First-principles data

compound & case & theory & remark & result \\
\hline
a-InZnO (In:Zn = 1:3) & In atom (neighbours O at 2.05, 2.12, 2.14, 2.18 and 2.24 Å; nearest metal Zn at 2.93 Å), pristine structure from quench run 6 & HSE06 ΔSCF on r2SCAN geometries & not checked against measurements; a learned potential made the glass & In 3d chemical shift in binding energy, referenced to the average of all In sites in the defect-free film -0.03 eV \\
a-HfO₂-coated a-InGaZnO₄ & O atom (bonded to 1 Ga at 1.80 Å, 1 Hf at 1.98 Å and 1 In at 2.23 Å; 2.2 Å from the defect's centre; 0.8 Å into the amorphous InGaZnO4 from the interface) at an O vacancy (charge +2; 0.9 Å into the amorphous InGaZnO4 from the interface) in a stack & HSE06 & one small model of the interface; includes a wider rearrangement of the stack & net charge on O from ground-state IAO population analysis -0.75 e \\
a 4-layer stack of GaSe in AbbA CaaC BccB CbbC stacking & sites lettered from the bottom, anions in capitals & optB86b-vdW & not checked against measurements & average electrostatic potential at the atoms of layer 2 relative to those of layer 1 (layers numbered from the bottom) 35.7 mV; average electrostatic potential at the atoms of layer 3 relative to those of layer 2 (layers numbered from the bottom) 24.3 mV; average electrostatic potential at the atoms of layer 4 relative to those of layer 3 (layers numbered from the bottom) -12.2 mV \\
interstitial H near the interface of SiO2 on relaxed Si0.25Ge0.75(001) & 0.6 Å into the Si0.25Ge0.75 from interface 2, bonded to 2 Si at charge +1, bonded to 1 Si at charge -1 & HSE06 & one site in one model; one charge is only metastable; its rebonding leaves an atom further out short of a bond; this method missed its lab check & 0/-1 CTL relative to the Si₀.₂₅Ge₀.₇₅ VBM -0.04 eV; trap level (0/-1) below E_C of Si₀.₂₅Ge₀.₇₅ 0.87 eV; thermodynamic charge-state transition energy (0/-1) measured from the valence band top of amorphous SiO₂ 4.34 eV; E_C − E_t (0/-1, a-SiO₂) 3.13 eV \\